GGA-PBEsol gives PtMnSi$_2$ (P2$_1$, #4) a mean atomic volume of 12.9 A^3/atom.
r²SCAN gives MoW$_2$ (Cmcm, #63) (+0.8% biaxial strain parallel to (001)) a mean atomic volume of 16.0 A^3/atom.